Simulation summary

formula	symmetry	system	method	remark	atomic p spin population ρp (PAW sphere) [electrons]
low quartz (SiO₂)	-	zirconium substituting for silicon adjacent to an oxygen self-interstitial, charge -1, spin 1/2, about C1 symmetry, nucleus: O with 1 Si at 1.79 Å, 1 O at 2.04 Å and 1 Zr at 2.06 Å, part of the defect and with the most spin	HSE	-	0.506
HfZrO4	Pc	La on Hf's site next to Mg on Hf's site, polar orthorhombic phase, Hf and Zr in alternate (001) planes, charge 0, spin 1/2, about C1 symmetry, nucleus: O with 2 Zr at 2.09 to 2.10 Å, 1 O at 2.15 Å and 1 Hf at 2.58 Å, with the most spin	HSE	a lower, rearranged state exists	0.514